{"compound": "Al1 B15 Se16", "space_group": "Cm, no. 8", "method": "r2SCAN+D4", "density [g/cc]": 4.48, "energy relative to competing phases [meV atom⁻¹]": 69}
{"compound": "Br2 Cl1 Rb3", "space_group": "P-3m1, no. 164", "method": "r2SCAN+rVV10", "density [g/cc]": 3.85, "energy relative to competing phases [meV atom⁻¹]": 7, "cohesion energy [eV per atom]": 3.20}
{"compound": "Li2 S4 Si1 Sr1", "space_group": "I-42m, no. 121", "method": "r²SCAN", "density [g/cc]": 2.61, "energy relative to competing phases [meV atom⁻¹]": -25, "cohesion energy [eV per atom]": 4.26, "experiment": "density 2.661 g/cm³ (tetragonal, X-ray density)"}
{"compound": "Fe3 Ga1 Si2", "space_group": "P212121, no. 19", "method": "r²SCAN", "density [g/cc]": 6.98, "energy relative to competing phases [meV atom⁻¹]": 69, "cohesion energy [eV per atom]": 4.52, "N(EF) [per eV per atom]": 0.47}
{"compound": "Mg2 Se4 Si1", "space_group": "Pnma, no. 62", "method": "r2SCAN+rVV10", "density [g/cc]": 4.03, "energy relative to competing phases [meV atom⁻¹]": -26, "cohesion energy [eV per atom]": 3.84}
{"compound": "Cd1 In1 Sb1 Te1", "space_group": "Pmn21, no. 31", "method": "r2SCAN+rVV10", "density [g/cc]": 5.70, "cohesion energy [eV per atom]": 2.65}
{"compound": "Al2 As3 K3", "space_group": "P21/m, no. 11", "method": "r²SCAN", "density [g/cc]": 2.94, "energy relative to competing phases [meV atom⁻¹]": -66, "cohesion energy [eV per atom]": 3.02}
{"compound": "Ag8 Al7 In1 Te16", "space_group": "I-4, no. 82", "method": "HSEsol", "density [g/cc]": 5.53, "energy relative to competing phases [meV atom⁻¹]": 1}
{"compound": "orthorhombic cesium calcium iodide", "space_group": "Pnma, no. 62", "method": "r2SCAN+rVV10", "density [g/cc]": 4.11, "energy relative to competing phases [meV atom⁻¹]": 15, "cohesion energy [eV per atom]": 3.30, "experiment": "density 4.1 g/cm³ (single crystal)"}
{"compound": "Ba1 Cu2 Te2", "space_group": "Pnma, no. 62", "method": "r²SCAN", "density [g/cc]": 6.67, "energy relative to competing phases [meV atom⁻¹]": 27, "cohesion energy [eV per atom]": 3.74}
{"compound": "B2 Hf2 Ru5 Ta1", "space_group": "P4/mbm, no. 127", "method": "r²SCAN", "density [g/cc]": 12.95, "energy relative to competing phases [meV atom⁻¹]": -68, "cohesion energy [eV per atom]": 7.20, "N(EF) [per eV per atom]": 0.30}
{"compound": "Fe4 Pt5 Zn1", "space_group": "C2/m, no. 12", "method": "r²SCAN", "density [g/cc]": 14.99, "energy relative to competing phases [meV atom⁻¹]": 22, "cohesion energy [eV per atom]": 5.23, "N(EF) [per eV per atom]": 0.61}
{"compound": "Hf1 Mo31 S64", "space_group": "P-6m2, no. 187", "method": "r2SCAN+rVV10", "density [g/cc]": 4.97, "energy relative to competing phases [meV atom⁻¹]": 17, "cohesion energy [eV per atom]": 5.06}
{"compound": "Sc2CoGa8", "space_group": "P4/mmm", "method": "r²SCAN", "density [g/cc]": 6.59, "energy relative to competing phases [meV atom⁻¹]": -3, "cohesion energy [eV per atom]": 3.69, "N(EF) [per eV per atom]": 0.33}
{"compound": "Ir2 Mn1", "space_group": "Cmcm, no. 63", "method": "r²SCAN", "density [g/cc]": 17.57, "energy relative to competing phases [meV atom⁻¹]": 12, "cohesion energy [eV per atom]": 6.14, "N(EF) [per eV per atom]": 0.56}
{"compound": "Ca1 O12 Sr3 Ti4", "space_group": "Pm, no. 6", "method": "r²SCAN", "density [g/cc]": 4.83, "energy relative to competing phases [meV atom⁻¹]": 10, "cohesion energy [eV per atom]": 6.46}